DFT results

Formula, Case, Functional, net intrinsic atomic orbital charge of the outer-sphere water molecules [e]
aqueous [Fe(NO3)2(H2O)4]⁺, "octahedral, sextet, ligand bound by 2 O; ligand, in any protonation state: nitrate", ωB97M-V/SMD//B3LYP-D4 with 12 explicit outer waters, 0.56
[Mg(C5H7O2)(H2O)4]+ in water, "octahedral, singlet, ligand bound by 2 carbonyl O; ligand, in any protonation state: acetylacetonate", ωB97M-V/SMD//B3LYP-D4 with 12 explicit outer waters, 0.25
aqueous [WO2F2(OH)(H2O)]⁻, "octahedral, singlet", ωB97M-V/SMD//B3LYP-D4 with 12 explicit outer waters, -0.09
aqueous [IrCl3(H2O)3], "octahedral, singlet", ωB97M-V/SMD//B3LYP-D4 with 12 explicit outer waters, 0.26
[Zn(C3H6NO3)(H2O)4]+ in water, "octahedral, singlet, ligand bound by 1 amine N and 1 carboxyl O, protonated at alcohol O; ligand, in any protonation state: L-serinate", ωB97M-V/SMD//B3LYP-D4 with 12 explicit outer waters, 0.23
[MoOF4(H2O)]− in water, "octahedral, S = 1/2", ωB97M-V/SMD//B3LYP-D4 with 12 explicit outer waters, -0.09
[CrO3(O2)]²⁻ in aqueous solution, "tetrahedral, singlet, ligand bound by 1 O; ligand, in any protonation state: peroxide", ωB97M-V/SMD//B3LYP-D4 with 12 explicit outer waters, -0.50
[Ni(H2NSO3)(H2O)5]+ in water, "octahedral, triplet, ligand bound by 1 amide N; ligand, in any protonation state: sulfamate", ωB97M-V/SMD//B3LYP-D4 with 12 explicit outer waters, 0.43
aqueous [Cd(NH2OH)2(H2O)5]²⁺, "pentagonal bipyramidal, singlet, ligand bound by 1 O on N and 1 amine N, protonated at O on N and amine N; ligand, in any protonation state: hydroxylamine", ωB97M-V/SMD//B3LYP-D4 with 12 explicit outer waters, 0.42
[Mn(CH2N5)(H2O)5]+ in water, "octahedral, sextet, ligand bound by 1 ring N; ligand, in any protonation state: 5-aminotetrazolate", ωB97M-V/SMD//B3LYP-D4 with 12 explicit outer waters, 0.22
[Ag(S2O3)2]³⁻ dissolved in water, "linear, singlet, ligand bound by 2 S; ligand, in any protonation state: thiosulfate", ωB97M-V/SMD//B3LYP-D4 with 12 explicit outer waters, -0.63
[Ru(C2H5O7P2)(H2O)4] in water, "octahedral, doublet, ligand bound by 2 phosphoryl O, protonated at alcohol O and phosphoryl O; ligand, in any protonation state: 1-hydroxyethane-1,1-diphosphonate", ωB97M-V/SMD//B3LYP-D4 with 12 explicit outer waters, 0.26
dication [Ce(C6H5O2)(H2O)7]²⁺ in water, "capped square antiprismatic, doublet, ligand bound by 1 phenolic O and 1 phenolic OH, protonated at coordinated phenolic O; ligand, in any protonation state: catecholate", ωB97M-V/SMD//B3LYP-D4 with 12 explicit outer waters, 0.40
dication [Bi(NH3)2(OH)(H2O)3]²⁺ in water, "roughly octahedral, singlet", ωB97M-V/SMD//B3LYP-D4 with 12 explicit outer waters, 0.19
[Cu(C7H5O2)(H2O)] in water, "linear, singlet, ligand bound by 1 carboxyl O; ligand, in any protonation state: benzoate", ωB97M-V/SMD//B3LYP-D4 with 12 explicit outer waters, 0.01
dication [Sc(H3SiO4)(H2O)5]²⁺ in water, "octahedral, singlet, ligand bound by 1 O, protonated at O ×3; ligand, in any protonation state: silicate", ωB97M-V/SMD//B3LYP-D4 with 12 explicit outer waters, 0.75
[Co(CO3)(H2O)4] in water, "octahedral, quartet, ligand bound by 2 O; ligand, in any protonation state: carbonate", ωB97M-V/SMD//B3LYP-D4 with 12 explicit outer waters, 0.09
[Sb(C2H4NO2)(OH)3]− in water, "seesaw, singlet, ligand bound by 1 amine N; ligand, in any protonation state: glycinate", ωB97M-V/SMD//B3LYP-D4 with 12 explicit outer waters, -0.46
[Ta(C2H3O2)(OH)5]− in water, "octahedral, singlet, ligand bound by 1 carboxyl O; ligand, in any protonation state: acetate", ωB97M-V/SMD//B3LYP-D4 with 12 explicit outer waters, -0.22
aqueous [In(C7H3NO4)(H2O)4]⁺, "pentagonal bipyramidal, singlet, ligand bound by 2 carboxyl O and 1 ring N; ligand, in any protonation state: dipicolinate", ωB97M-V/SMD//B3LYP-D4 with 12 explicit outer waters, 0.33
[InCl2(OH)(H2O)3] in water, singlet with an octahedral ligand arrangement, ωB97M-V/SMD//B3LYP-D4 with 12 explicit outer waters, 0.22
aqueous [WO2Cl2(OH)(H2O)]⁻, "octahedral, singlet", ωB97M-V/SMD//B3LYP-D4 with 12 explicit outer waters, -0.03
[Cu(C3H2O4)(H2O)2]− in water, "T-shaped, singlet, ligand bound by 1 carboxyl O; ligand, in any protonation state: malonate", ωB97M-V/SMD//B3LYP-D4 with 12 explicit outer waters, -0.33
aqueous [Cu(C7H3NO4)(H2O)2]⁻, "tetrahedral, singlet, ligand bound by 1 carboxyl O and 1 ring N; ligand, in any protonation state: dipicolinate", ωB97M-V/SMD//B3LYP-D4 with 12 explicit outer waters, -0.29
dication [Sn(H2O)5]²⁺ in water, "roughly square pyramidal, singlet", ωB97M-V/SMD//B3LYP-D4 with 12 explicit outer waters, 0.56
aqueous [Co(C6H4O2)(OH)(H2O)]⁻, "tetrahedral, quartet, ligand bound by 2 phenolic O; ligand, in any protonation state: catecholate", ωB97M-V/SMD//B3LYP-D4 with 12 explicit outer waters, -0.34
[CoI(H2O)5]+ in water, S = 3/2 state in an octahedral environment, ωB97M-V/SMD//B3LYP-D4 with 12 explicit outer waters, 0.40
[Co(H3SiO4)(H2O)5]+ in water, "octahedral, quartet, ligand bound by 1 O, protonated at O ×3; ligand, in any protonation state: silicate", ωB97M-V/SMD//B3LYP-D4 with 12 explicit outer waters, 0.38
[PtCl2(H2O)2] in water, "square planar, S = 0", ωB97M-V/SMD//B3LYP-D4 with 12 explicit outer waters, 0.25
[Mg(HO2)(OH)(H2O)4] in water, "octahedral, singlet, ligand bound by 1 O, protonated at O; ligand, in any protonation state: peroxide", ωB97M-V/SMD//B3LYP-D4 with 12 explicit outer waters, -0.08
dication [In(C3H3O4)(H2O)5]²⁺ in water, "octahedral, singlet, ligand bound by 1 carboxyl O, protonated at carboxyl O; ligand, in any protonation state: malonate", ωB97M-V/SMD//B3LYP-D4 with 12 explicit outer waters, 0.74
[NbOF5]²⁻ in aqueous solution, singlet with an octahedral ligand arrangement, ωB97M-V/SMD//B3LYP-D4 with 12 explicit outer waters, -0.39